Formula & Space group & Functional & Mean atomic volume [Å³/atom] \\
\hline
hexagonal TlLi2CuS2 & P-6m2, no. 187 & PBEsol & 17.9 \\
cubic Ba2GaTaO6 & Fm-3m, no. 225 & PBEsol & 13.0 \\